DFT results

| Crystal | Space group | Functional | Result |
|---|---|---|---|
| BaIr2B2 | Fddd, No. 70 | HSE | calculated bandgap 0.00 eV |
| Mg2SeTe | P4/mmm, No. 123 | MN12-L | me* 0.30 m0 |
| AgAuS2 | C2/m, No. 12 | rVV10 | volume 21.3 Å³/atom |
| NaCd2GaSe4 | Pmn2_1, No. 31 | MACE-MPA-0+D3(BJ) (machine-learned potential) | GH 9.95 GPa; Young's modulus (Voigt–Reuss–Hill average) 27.53 GPa; highest zone-center phonon frequency of the computed cell 251.3 cm-1; Hill-averaged Poisson ratio 0.384; polycrystalline P-wave velocity 3.346 km s⁻¹; transverse elastic wave velocity in the polycrystal 1.451 km s⁻¹ |